Crystal; Case; Theory; Remark; Infrared intensity (per cell, summed over both in-plane directions) [km/mol]
amorphous SiO2 with 4.1 OH per nm²; "band of the rock of CH3 bonded to C (mixed with the C-C stretch of CH2 bonded to C and Si; wag of CH2 bonded to C and Si; the lower in wavenumber of 2 such; one mode per cell) at the reacting site before the step O-H* + O-Si(nPr)Cl2* → (O)2Si(nPr)Cl* + HCl (earlier: Si(nPr)Cl3 binds at O-H and loses Cl as HCl), 1.5 nm² cell"; PBEsol; "not checked against measurements; one small patch, and a learned potential made the glass; rough, from few k-points"; 11